At the r2SCAN meta-GGA level, an In atom (neighbours O at 2.05, 2.06, 2.13, 2.18 and 2.30 Å; nearest metal Zn at 3.12 Å; 4.36 Å from the defect) at interstitial H (charge 0; as H on metal; nearest metals Zn at 1.8 Å, Zn at 1.9 Å, Ga at 2.5 Å, Zn at 2.8 Å and Ga at 3.2 Å) in a-InGaZnO4 cooled at a rate of 3 × 10¹² K/s (remark: a learned potential made the glass; the structure isn't a minimum in HSE06; this method's Ga and In couplings were 30 to 70% too small in two measured radicals; the isotropic part lacks core polarization; this form is never the stable one in HSE06) shows an isotropic ¹¹⁵In hyperfine coupling of -66.4 MHz, a principal ¹¹⁵In hyperfine value (smallest in size) of -60.6 MHz, a principal ¹¹⁵In hyperfine value (middle in size) of -68.7 MHz and a principal ¹¹⁵In hyperfine value (largest in size) of -70.0 MHz.